Simulation summary

Fr2NiH2F2 [Fmmm]; HSE; average distance from F to the nearest atom 1.848 angstrom